## strontium tungsten oxide Sr$_2$WO$_5$ in Pnma, orthorhombic, (101) surface
r2SCAN meta-GGA results
specific surface energy: 0.65 J/m2

## Th-Rh-Al compound ThRhAl in P$\bar{6}$2m, hexagonal, (21$\bar{3}$1) surface
r2SCAN meta-GGA results
specific surface energy: 1.49 J/m2

## La-In-Sn compound La$_2$In$_3$Sn$_3$ in P4mm, tetragonal, (001) surface
r2SCAN meta-GGA results
specific surface energy: 0.81 J/m2

## Th2CN in R-3m, (10-14) surface
r2SCAN+rVV10 results
specific surface energy: 1.21 J/m2

## Nb7Rh6 in R-3m, (10-11) surface
r2SCAN meta-GGA results
specific surface energy: 2.51 J/m2

## ScGe2 in Cmcm, (150) surface
r2SCAN meta-GGA results
specific surface energy: 1.11 J/m2

## Fe-Al compound Fe$_8$Al in R$\bar{3}$, rhombohedral, (22$\bar{4}$3) surface
r2SCAN meta-GGA results
specific surface energy: 2.37 J/m2

## Nb-Zn compound NbZn in Fd$\bar{3}$m, cubic, (100) surface
r2SCAN meta-GGA results
specific surface energy: 1.91 J/m2

## Ba-Au compound BaAu$_5$ in P6/mmm, hexagonal, (11$\bar{2}$1) surface
r2SCAN meta-GGA results
specific surface energy: 0.70 J/m2

## ordered BeGe$_{0.5}$Si$_{0.5}$N$_2$ in Pc, monoclinic, (032) surface
r2SCAN meta-GGA results
remark: may be polar
specific surface energy: 2.43 J/m2

## B$_6$P in R$\bar{3}$m, rhombohedral, (01$\bar{1}$2) surface
r2SCAN+rVV10 results
specific surface energy: 2.93 J/m2

## rubidium silver selenide RbAgSe$_4$ in P2$_1$2$_1$2$_1$, orthorhombic, (013) surface
r2SCAN+rVV10 results
specific surface energy: 0.32 J/m2

## rubidium lithium molybdenum oxide RbLiMoO$_4$ in Cc, monoclinic, (101) surface
r2SCAN+rVV10 results
specific surface energy: 0.46 J/m2

## lanthanum indium antimonide LaIn$_{15}$Sb$_{16}$ in Cm, monoclinic, (041) surface
r2SCAN+rVV10 results
specific surface energy: 0.48 J/m2

## strontium magnesium zinc oxide SrMg$_7$Zn$_4$O$_{12}$ in P3m1, trigonal, (11$\bar{2}$0) surface
r2SCAN meta-GGA results
specific surface energy: 1.66 J/m2

## barium niobium oxide BaNb$_4$O$_{11}$ in P6$_3$22, hexagonal, (21$\bar{3}$0) surface
r2SCAN meta-GGA results
specific surface energy: 0.87 J/m2

## magnesium nickel germanide Mg$_2$NiGe$_2$ in C2/m, monoclinic, (001) surface, spin polarisation off
r2SCAN meta-GGA results
specific surface energy: 0.87 J/m2

## Mg-Nb-Rh compound Mg$_5$NbRh$_6$ in P$\bar{3}$m1, trigonal, (01$\bar{1}$1) surface
r2SCAN meta-GGA results
specific surface energy: 2.06 J/m2

## NbSbSi in P4/nmm, tetragonal, (001) surface
DFT (PBEsol) results
specific surface energy: 1.08 J/m2

## Mn-Fe-Al compound Mn$_4$Fe$_3$Al in Pmmm, orthorhombic, (010) surface
r2SCAN meta-GGA results
specific surface energy: 1.99 J/m2

## Ca$_3$Na$_2$O$_{10}$Si$_3$ in C2/c, monoclinic, (11$\bar{1}$) surface
r2SCAN meta-GGA results
specific surface energy: 1.11 J/m2

## YCu2Ga3 in P6/mmm, (11-20) surface
r2SCAN+rVV10 results
specific surface energy: 1.31 J/m2

## copper beryllium gallium telluride CuBe$_2$GaTe$_4$ in I$\bar{4}$2m, tetragonal, (111) surface
r2SCAN+rVV10 results
remark: may be polar
specific surface energy: 0.68 J/m2

## calcium aluminum oxide Ca$_3$Al$_2$O$_6$ in P1, triclinic, (1$\bar{1}$1) surface
r2SCAN meta-GGA results
specific surface energy: 0.88 J/m2

## Sc2AgGe2 in P4/mbm, (301) surface
r2SCAN meta-GGA results
specific surface energy: 1.23 J/m2

## zirconium palladium oxide Zr$_4$Pd$_2$O in Fd$\bar{3}$m, cubic, (211) surface
DFT (PBEsol) results
specific surface energy: 1.94 J/m2

## BGa$_7$Gd$_8$O$_{24}$ in P$\bar{1}$, triclinic, (11$\bar{1}$) surface
r2SCAN meta-GGA results
remark: perhaps lowered by a distortion
specific surface energy: 1.09 J/m2

## Ca-Pt-In compound CaPtIn$_2$ in Cmcm, orthorhombic, (130) surface
r2SCAN meta-GGA results
specific surface energy: 0.87 J/m2

## Pd-Ag compound PdAg$_3$ in I4/mmm, tetragonal, (213) surface
r2SCAN meta-GGA results
specific surface energy: 1.18 J/m2

## Ta-Mo-Co compound Ta$_3$MoCo$_2$ in Fmm2, orthorhombic, (113) surface, spin polarisation off
r2SCAN meta-GGA results
specific surface energy: 2.89 J/m2

## Mg4Ag3Sn in R-3m, (01-15) surface
r2SCAN meta-GGA results
specific surface energy: 0.77 J/m2

## hafnium aluminum carbide Hf$_4$AlC$_2$ in Cmcm, orthorhombic, (001) surface
r2SCAN meta-GGA results
specific surface energy: 2.08 J/m2